DFT results

cubic GaCa3O [Pm-3m]
functional: DFT (PBEsol)
lowest ω_opt(Γ) (< 0 if imaginary): 105.8 cm⁻¹

Na2NiSnTe4 [I-4]
functional: MACE-MPA-0 (machine-learned potential)
lowest ω_opt(Γ) (< 0 if imaginary): -44.52 cm⁻¹

trigonal CuNiIr [P3m1]
functional: DFT (PBEsol)
lowest ω_opt(Γ) (< 0 if imaginary): 105.6 cm⁻¹

LaAgSb [P-6m2]
functional: DFT (PBEsol)
lowest ω_opt(Γ) (< 0 if imaginary): 29.00 cm⁻¹